First-principles data

With r2SCAN+rVV10//rev-vdW-DF2, we obtain for *CH3CHCH → *CH3CCH + *H on the Al/Ir-terminated IrAl(110) facet (remark: not checked against measurements) a reaction energy (each species adsorbed separately) of -0.72 eV. With optB88-vdW//r2SCAN+rVV10, we obtain for the reaction [C4H7O2]* + MoO2Cl2 → Cl* + [C4H7O2]MoO2Cl at a full inhibitor layer of butanoic acid (bound by nPrCOOH + NH2* → C4H7O2* + NH3; 4.3 per nm²) on amorphous Si3N4 surface with 4.3 NH2 nm⁻² and 4.3 NH nm⁻² (lateral cell area: 1.16 nm²) (remark: not checked against measurements; its edge-sharing tetrahedra may be unusually reactive; one patch of a glass that a learned potential made; other bonds change too; the slab has a lower form) a reaction energy (from the separated reactants to the separated products) of 0.90 eV. Calculations on the reaction SiHN(C(CH3)(NCH(CH3)2))(CH(CH3)2)* → iPr-amd* + SiH* on Co/Si-terminated CoSi(100) (iPr-amd: N,N'-diisopropylacetamidinate) with r2SCAN+rVV10//rev-vdW-DF2 (remark: not checked against measurements; the slab's lower magnetic state isn't used) yield a reaction energy (each species adsorbed separately) of -0.16 eV. With r2SCAN+rVV10, we obtain for the reaction [CH3S]* + HfCp(NMe2)3 → NMe2* + [CH3S]Hf(C5H5)(NMe2)2 (HfCp(NMe2)3 = (cyclopentadienyl)tris(dimethylamido)hafnium) at a full inhibitor layer of methanethiol (bound by MeSH → CH3S* + ½ H2; 6.3 per nm²), less one molecule per cell, on clean Ru(0001) (lateral cell area: 1.57 nm²) (remark: not checked against measurements; the separated products may be too high) a reaction energy (from the separated reactants to the separated products) of 1.10 eV. With HSE06-D3(BJ)//r2SCAN+rVV10, we obtain for the reaction GeH3* → GeH2* + H* (decomposition of an adsorbed fragment; the group's H moves to a surface Si atom that is two bonds from its site, and its Ge atom bonds to a surface Si atom that is bonded to its site) at the two atoms of one dimer (Si-GeH3 and Si-H) on otherwise clean Si(001)-2×1, strained by +3.0% in its plane (2.51 nm² cell) (remark: not checked against measurements; a bare dimer is flat rather than buckled in some state; on this stretched face a flat dimer may be lower; the path was followed in a higher electronic state) a reaction energy of -0.22 eV. With RPBE//r2SCAN+rVV10, we obtain for the reaction O-H* + HfCl4 → O-HfCl3* + HCl on TiN(111) capped by 1 ML O in the next-layer N positions, with one in three O bearing H (lateral cell area: 0.93 nm²) (remark: not checked against measurements; other bonds change too) a reaction energy (from the separated reactants to the adsorbed products) of 0.04 eV, a reaction energy (from the separated reactants to the separated products) of -0.08 eV and a desorption energy of the gaseous product of -0.12 eV. Calculations on the breakup of surface-bound HCHO into an adsorbed CH2 fragment and one oxygen adatom on the scandium/silicon-terminated (010) face of ScSi (c the shortest axis, b the longest) with optB88-vdW//rev-vdW-DF2 (remark: not checked against measurements; the program warned about an electronic state) yield a reaction energy (each species adsorbed separately) of -0.69 eV. With r2SCAN+rVV10//rev-vdW-DF2, we obtain for the reaction RhCl3* + Al* → RhCl2* + AlCl* on Rh(111) (remark: this method puts whole depositions too far uphill; the slab's lower magnetic state isn't used) a reaction energy (each species adsorbed separately) of -0.90 eV. With RPBE//rev-vdW-DF2, we obtain for Mo(OH)(a) → MoO(a) + H(a) on the Si-terminated (110) face of Mo5Si3 (remark: this method puts whole depositions too far uphill) a reaction energy (each species adsorbed separately) of -0.22 eV. With ωB97M-V//r2SCAN+rVV10, we obtain for the reaction Ge-H* + SnCl4 → Ge-SnCl3* + HCl on Ge(100)-(2×1):H with one H per dimer atom (lateral cell area: 1.28 nm²) (remark: not checked against measurements) a reaction energy (from the separated reactants to the separated products) of -0.61 eV. Calculations on CH3C(O)CHC(O)CH2O* → CH3C(O)CHC(CH2)O* + O* on Cu(111) with r2SCAN+rVV10//rev-vdW-DF2 (remark: not checked against measurements) yield a reaction energy (each species adsorbed separately) of -0.10 eV. With r2SCAN+rVV10//rev-vdW-DF2, we obtain for the reaction Mo(cyclo[CCHCHCHCH])(CH2CHCH2)(CO)2* → Mo(CH2CHCH2)(CO)2* + cyclo[CCHCHCHCH]* on Mo(321) (remark: this method puts whole depositions too far uphill) a reaction energy (each species adsorbed separately) of -0.90 eV. With RPBE//rev-vdW-DF2, we obtain for the decomposition of adsorbed cyclo[CH2CH2CH2CHCH2CH2CHCH] to adsorbed 1,5-cyclooctadiene and adsorbed H on Ir(111) (cod: 1,5-cyclooctadiene) (remark: not checked against measurements) a reaction energy (each species adsorbed separately) of 0.00 eV. With rev-vdW-DF2, we obtain for *CH2NH → *CHNH + *H on the Co/Si-terminated CoSi2(110) facet (remark: not checked against measurements) a reaction energy (each species adsorbed separately) of 0.21 eV. Calculations on *CHOH → *HCO + *H on the Al/Sc-terminated Al3Sc(111) facet with RPBE//rev-vdW-DF2 (remark: not checked against measurements) yield a reaction energy (each species adsorbed separately) of -0.47 eV. Calculations on the surface reaction SiH3CH2CHCH2* → SiH2CH2CHCH2* + H* on the Si-terminated PtSi(011) surface (axes b < a < c) with RPBE//rev-vdW-DF2 (remark: not checked against measurements) yield a reaction energy (each species adsorbed separately) of -0.78 eV.